{"formula": "orthorhombic La2AgAlS5", "sg": "Cmc2_1, #36", "xc": "r²SCAN", "remark": "signs depend on the cell's orientation", "optical-phonon contribution to the Pockels tensor element r23 [pm/V]": 0.55, "optical-phonon contribution to the Pockels tensor element r42 [pm/V]": 0.46, "optical-phonon contribution to the Pockels tensor element r33 [pm/V]": 0.76, "optical-phonon contribution to the Pockels tensor element r13 [pm/V]": 0.53, "optical-phonon contribution to the Pockels tensor element r51 [pm/V]": 0.15}
{"formula": "monoclinic Ag2Mn2GeS6", "sg": "C2/m, #12", "xc": "r²SCAN", "remark": "may be too low, without LO-TO splitting", "maximum phonon frequency [cm⁻¹]": 357}
{"formula": "monoclinic Sr8Fe2Ru2O13", "sg": "C2/m, #12", "xc": "r2SCAN+U", "remark": "without LO-TO splitting", "ω_max(Γ) [cm⁻¹]": 802}
{"formula": "MgGa2Se4", "sg": "I-4", "case": "electrons", "xc": "HSE06 with spin–orbit coupling", "thermopower S with 1e+18 carriers/cm³ at 900 K [μV K⁻¹]": -441, "thermopower S with 1e+19 carriers/cm³ at 900 K [μV K⁻¹]": -249, "thermopower S with 1e+20 carriers/cm³ at 900 K [μV K⁻¹]": -105}
{"formula": "monoclinic Rb2SiS3", "sg": "C2/m, #12", "case": "300 K", "xc": "r2SCAN+rVV10", "median phonon MFP for thermal transport [nm]": 8.9, "median group speed of heat-conducting phonon modes [km s⁻¹]": 1.9, "median lifetime of the phonons responsible for heat conduction [ps]": 3.7}
{"formula": "tetragonal TiGeO4", "sg": "I-4m2, #119", "case": "hole transport", "xc": "r2SCAN with spin–orbit coupling", "thermopower S with 1e+18 carriers/cm³ at 300 K [μV K⁻¹]": 656, "thermopower S with 1e+19 carriers/cm³ at 300 K [μV K⁻¹]": 458, "thermopower S with 1e+20 carriers/cm³ at 300 K [μV K⁻¹]": 268, "thermopower S with 1e+21 carriers/cm³ at 300 K [μV K⁻¹]": 124}
{"formula": "monoclinic AgCd2InS4", "sg": "Cm, #8", "xc": "r2SCAN+rVV10", "nearest-neighbour bond length d(In–S) [Å]": 2.42, "nearest-neighbour bond length d(Cd–S) [Å]": 2.48, "nearest-neighbour bond length d(Ag–S) [Å]": 2.51}
{"formula": "trigonal Co2AlSi2", "sg": "P-3m1, #164", "xc": "r²SCAN", "percent change in lattice parameter a per 1% change in volume": 0.37, "percent c-axis strain at 1% volumetric strain": 0.25}
{"formula": "hexagonal ZnO", "sg": "P6_3mc, #186", "case": "300 K", "xc": "r²SCAN", "100 × F_cubic/F_harmonic at classical thermal displacements": 22, "four-phonon percentage of the total scattering rate of heat-carrying phonons": 13, "Wigner coherence term as a percentage of total κL": 1}
{"formula": "tetragonal Mo5B3", "sg": "I4/mcm, #140", "xc": "r²SCAN", "remark": "without LO-TO splitting", "ω_max(Γ) [cm⁻¹]": 630}
{"formula": "monoclinic Li3Ca2USe6", "sg": "C2/m, #12", "xc": "r²SCAN", "avg. on-site spring constant k of Li [N/m]": 15, "avg. on-site spring constant k of Ca [N/m]": 85, "avg. on-site spring constant k of U [N/m]": 237, "avg. on-site spring constant k of Se [N/m]": 86}
{"formula": "orthorhombic Ca2BN2Cl", "sg": "Pnma, #62", "xc": "r²SCAN", "wavenumber of the most intense infrared band [cm⁻¹]": 1716, "integrated IR intensity (strongest peak) [km/mol]": 1965, "total IR intensity [km/mol]": 4405, "frequency of the highest polar LO mode [cm⁻¹]": 1791}